{"formula": "amorphous In-Ga-Zn-O (In:Ga:Zn = 4:1:1)", "case": "In atom (bonded to 5 O; 2.26 Å from the defect) at interstitial H (charge +1; as a hydroxyl; nearest metals In at 2.3 Å, In at 2.6 Å, Zn at 2.6 Å, In at 2.6 Å and In at 2.8 Å)", "xc": "LAK on r2SCAN geometries", "remark": "such values missed their lab check, which had only other elements; a learned potential made the glass; the sign means little, as η is near 1", "quadrupole coupling constant C_Q of ¹¹⁵In [MHz]": -188}
{"formula": "isolated neutral In–Bi diatomic system", "case": "lowest-energy state found, with respect to the isolated atoms", "xc": "scalar-relativistic ωB97M-V", "remark": "not checked against measurements; lacks spin-orbit coupling, which matters here", "E_int at R = 2 Å [eV]": 4.058, "E_int at R = 2.2 Å [eV]": 1.026, "E_int at R = 2.4 Å [eV]": -0.556, "E_int at R = 2.6 Å [eV]": -1.153}
{"formula": "NiH", "sg": "Fm-3m", "case": "r²SCAN geometry", "xc": "HSE06 + Boltzmann transport with a constant mean free path", "remark": "the same calculation in r2SCAN missed its lab check", "Hall carrier concentration nH at 295 K (from the magnitude of the mean RH) [×10²² cm⁻³]": 29.1, "μH(295 K) per nm of mean free path [cm2/V·s]": 0.302}
{"formula": "all-amorphous Al2O3-on-In3GaZn2O8 stack", "case": "O atom (bonded to 2 Al at 1.75 to 1.77 Å and 1 Ga at 2.17 Å; 4.9 Å from the defect's centre; 1.8 Å into the amorphous Al2O3 from the interface) at an O vacancy (charge 0; 2.8 Å into the amorphous In3GaZn2O8 from the interface) in a stack", "xc": "PBEsol ΔSCF on HSE06 geometries", "remark": "atoms' shifts narrowly missed their lab check; one small model of the interface; includes a wider rearrangement of the stack; includes this model's interface dipole", "EB − ⟨EB⟩ for O 1s (average taken inside the amorphous In3GaZn2O8 without the defect) [eV]": 0.78, "oxygen 1s chemical shift excluding final-state screening, referred to the average photoemission line inside the amorphous In3GaZn2O8 film without the defect [eV]": -0.22, "final-state term in ΔEB(O 1s), taking the interior mean of the defect-free amorphous In3GaZn2O8 as zero [eV]": 1.00}
{"formula": "Si(111) surface with each topmost Si atom bonded to one H atom", "case": "etch step (*Si)GeH2Cl → *SiH + GeHCl(g) (GeHCl leaving), supercell cross-section 1.15 nm²", "xc": "RPBE//r2SCAN+rVV10", "remark": "r2SCAN+rVV10 missed its lab check on barriers; a lower path may exist; the products lie above the transition state; the saddle covers only part of the step", "activation energy [eV]": 1.38, "overall energy barrier (largest increase from any state to a subsequent one, including desorption) [eV]": 1.38}
{"formula": "gaseous La(iPrCp)2", "case": "name: bis(isopropylcyclopentadienyl)lanthanum", "xc": "r2SCAN-D4//ωB97X-D3(BJ)", "remark": "not checked against measurements; not a one-electron transition, so may not be a spectrum's first strong band", "vertical electron affinity (VEA) [eV]": 0.39}
{"formula": "polar orthorhombic (Pca21) Hf0.5Zr0.5O2 with La on 6.25% of the cation sites and compensating vacancies on 1.56% of the O sites", "case": "clamped to the polar phase's (111) plane at 0% biaxial strain, in its own lowest orientation, one quasi-random Hf15Zr15La2O63 cell", "xc": "r2SCAN meta-GGA", "remark": "not checked against measurements", "pseudocubic lattice parameter, shortest axis [angstrom]": 5.081, "median of the three pseudocubic lattice parameters [angstrom]": 5.129, "longest edge of the pseudocubic cell [angstrom]": 5.294}
{"formula": "wurtzite AlN", "sg": "P63mc", "case": "As on N's site, charge +1, 1 unpaired electron, no free-carrier scattering, 1e20 defects/cm³, 300 K, relaxation-time approximation", "xc": "PBEsol (partly with r2SCAN force constants) + T-matrix and Boltzmann transport", "remark": "the same calculation in r2SCAN missed its lab check on dopants that give free carriers; the defect's scattering is probably a little low; leaves out scattering by the defect's spin or reorientation; from a small supercell, whose images affect the defect strongly; sensitive to a small gap between the defect's levels", "ν at 50% cumulative κL [THz]": 6.1, "Λph at 50% cumulative κph [nm]": 55}
{"formula": "C14 Laves phase KAg2", "case": "r²SCAN geometry", "xc": "PBEsol + Boltzmann transport with a constant relaxation time", "remark": "the same calculation in r2SCAN missed its lab check on Hall coefficients for a constant mean free path", "ordinary RH (B ∥ a, B → 0, 295 K) [×10⁻¹⁰ m³/C]": -1.54, "295 K low-field ordinary Hall coefficient (B along c, electrons negative, holes positive) [×10⁻¹⁰ m³/C]": -2.66, "direction-averaged ordinary low-field Hall coefficient RH at 295 K (negative for electrons) [×10⁻¹⁰ m³/C]": -1.91}
{"formula": "InGaZnO4", "sg": "P2/m", "case": "Fe on Ga's site, with its cations ordered, net spin 4 μB at charge +1 and 5 μB at charge 0", "xc": "DD-r2SCAN", "offset ΔQ of the potential energy curve minima for charge states +1 and 0 [amu^½ Å]": 1.88, "largest atom displacement on changing charge state, +1/0 [angstrom]": 0.19}
{"formula": "gaseous AsH(NH2)", "case": "name: amidohydridoarsenic", "xc": "B2GP-PLYP-D3(BJ)//ωB97X-D3(BJ)", "remark": "not checked against measurements", "vertical ionization potential [eV]": 7.54, "adiabatic ionization energy [eV]": 7.34, "vertical electron affinity (VEA) [eV]": 0.19, "adiabatic electron affinity (AEA) [eV]": 0.71, "vertical detachment energy of the anion [eV]": 1.00}
{"formula": "isolated neutral Ca–Fe diatomic system", "case": "lowest-energy state found, with respect to the isolated atoms", "xc": "scalar-relativistic PBE0", "remark": "not checked against measurements", "E_int at R = 1.1 Å [eV]": 37.02, "E_int at R = 1.2 Å [eV]": 22.88, "E_int at R = 1.3 Å [eV]": 14.14, "E_int at R = 1.4 Å [eV]": 8.623, "E_int at R = 1.5 Å [eV]": 5.264, "E_int at R = 1.6 Å [eV]": 3.380}
{"formula": "dissociation of adsorbed Al(CH3)BrCl into Al(CH3)Cl* and Br* on Al-terminated Al3Ti(110)", "xc": "RPBE//rev-vdW-DF2", "activation energy from the adsorbed reactant [eV]": 0.13, "Ea,app (from the gas-phase reactant) [eV]": -0.84}
{"formula": "thermal ALD of Al3Ta on Al-terminated Al3Ta(110) using TaI5, Al(CH3)2Cl and H2 in sequence", "case": "doses: 10 Pa for 2 s then 100 Pa for 10 s then 100 Pa for 10 s, with 5 s purges", "xc": "a mean-field microkinetic model on RPBE//rev-vdW-DF2 (worse than guessing on published processes)", "remark": "this model missed its lab check; growth from the precursor alone may be false; saturation is unsure, as dense layers rebuild the surface; no growth of Al3Ta; that may be false, as this functional puts deposition too far uphill; not yet steady", "net number of Al atoms deposited per unit area per cycle at 100 °C [atoms/nm²]": -0.019, "net number of Ta atoms deposited per unit area per cycle at 100 °C [atoms/nm²]": 0.031}
{"formula": "zinc blende Ge0.5Si0.5", "sg": "F-43m", "case": "Ru_{i}, chemical potentials referenced to the elemental phases", "xc": "r2SCAN with HSE06 band edges", "remark": "a lower state may be missing; not checked against measurements", "formation energy with the Fermi level at midgap [eV]": 1.99, "most stable charge state with the Fermi level at midgap [e]": 0.00}
{"formula": "C", "sg": "Fd-3m", "case": "Fe_{i}, charge state +1, 1 unpaired electron, free-carrier scattering neglected, defect concentration 1 × 10²⁰ cm⁻³", "xc": "r2SCAN + T-matrix and Boltzmann transport", "remark": "this method missed its lab check on dopants that give free carriers; leaves out scattering by the defect's spin or reorientation", "kL (T = 300 K, boundary scattering length 20 nm) [W/(m K)]": 53.3, "kL (T = 300 K, boundary scattering length 100 nm) [W/(m K)]": 115, "kL (T = 300 K, boundary scattering length 1000 nm) [W/(m K)]": 185}
{"formula": "amorphous In-Ga-Zn-O (In:Ga:Zn = 1:1:2)", "case": "O atom (bonded to 2 In and 2 Zn; 3.57 Å from the defect) at an O vacancy holding one H (charge +1; as H on metal; the missing O was bonded to 2 In and 2 Zn; nearest metals Zn at 1.8 Å, In at 2.1 Å, In at 2.3 Å, Zn at 2.5 Å and In at 3.1 Å)", "xc": "r2SCAN meta-GGA", "remark": "such values missed their lab check; a learned potential made the glass", "¹⁷O NMR quadrupolar coupling parameter C_Q [MHz]": -1.73, "electric-field-gradient (EFG) asymmetry η": 0.30}
{"formula": "m-ZrO2", "case": "N_{O}, charge +4, at a 3-fold site of O, C1 symmetry, local vibrational mode: the 2nd highest of 2, an asymmetric O-N-O stretch", "xc": "r2SCAN meta-GGA", "remark": "its lab check passed, but had no case like this", "harmonic ¹⁴N → ¹⁵N isotope shift for the defect N atom [cm-1]": -18.7}
{"formula": "Li3Ga2", "sg": "R-3m", "case": "r2SCAN structure", "xc": "PBEsol + Boltzmann transport with a constant mean free path", "remark": "not checked against measurements", "transverse Lorentz-force magnetoresistance Δρ/ρ (mean over three axes, B × MFP = 100 T nm) [%]": 0.86, "transverse Lorentz-force magnetoresistance Δρ/ρ (mean over three axes, B × MFP = 1000 T nm) [%]": 19, "longitudinal orbital magnetoresistance Δρ/ρ at Bℓ = 100 T nm, averaged over three axes [%]": 0.34, "longitudinal orbital magnetoresistance Δρ/ρ at Bℓ = 1000 T nm, averaged over three axes [%]": 13}
{"formula": "added Ga atom in a-SiO2", "case": "q = +2, EF = Eg/2 above the VBM, average of the lowest-energy sites of all cells", "xc": "r2SCAN+rVV10 on r2SCAN geometries", "remark": "not checked against measurements; a learned potential made the glass", "solution energy referenced to bulk Ga [eV]": 3.81, "solution energy with a gas-phase Ga atom as reference [eV]": 0.78}
{"formula": "A-type La2O3", "case": "Va_{O}-Va_{La} associate, ground-state structure at each charge state q", "xc": "HSE06 hybrid DFT", "remark": "not checked against measurements", "lowest principal elastic dipole moment at charge -1 and EF = Ev (positive sign: defect expands the lattice) [eV]": 6.4, "middle eigenvalue of the elastic dipole tensor, charge state -1, EF at the valence band maximum (positive for lattice expansion) [eV]": 6.8, "largest principal value of the elastic dipole tensor in charge state -1 with the Fermi level at the VBM (positive for lattice expansion) [eV]": 8.3}
{"formula": "zinc blende Ga0.75Sc0.25N with Al on 8.33% of the cation sites", "case": "stress-free, one quasi-random Ga32Sc12Al4N48 cell", "xc": "r2SCAN+rVV10", "effective coordination number of nitrogen": 3.9, "mean interatomic distance from N to its bonded neighbors [angstrom]": 1.974}
{"formula": "YAl3N4", "sg": "Cm", "case": "Ta_{Al}, ordered compound, not a random alloy, Wyckoff site 2a, 4 × N at d_avg = 1.95 Å", "xc": "r2SCAN with HSE06 band edges", "zero-phonon line for hole capture in charge state +1 [eV]": 2.92, "lattice relaxation energy for hole capture by the +1 charge state [eV]": 0.91, "average vibrational quantum for hole capture by a center of charge +1 [meV]": 70, "Huang–Rhys factor (lower bound) for hole capture in the +1 charge state": 13.0, "classical nonradiative hole-trapping barrier (defect charge +1 before capture) [eV]": 1.11, "free-to-bound emission linewidth at 300 K (hole capture in charge state +1) [eV]": 0.63}
{"formula": "reaction of H2O with SiF(OH)3 in water to give HF and Si(OH)4", "case": "undissociated solutes at 1 mol L⁻¹ in pure water, no explicit solvent molecules", "xc": "LC-ωPBE-D3(BJ)/SMD//B3LYP-D4", "remark": "checked against only a few measurements; the continuum hydrates HF too weakly", "Gibbs free energy of reaction at 25 °C [kJ/mol]": 33.0}